crystal & theory & remark & result \\
\hline
MoO2 (101) (P42/mnm)/CaNb2O4 (010) (Pbcm) & r²SCAN+rVV10 with HSE06 band edges & this method failed a lab check: a barrier's change between two metals on one substrate & ΦBn 2.04 eV; ΦBp 0.0533 eV \\
Cd (0001)/ZrSiO4 (101) (zircon structure) & r²SCAN+rVV10 with HSE06 band edges & - & ΦBn 2.54 eV \\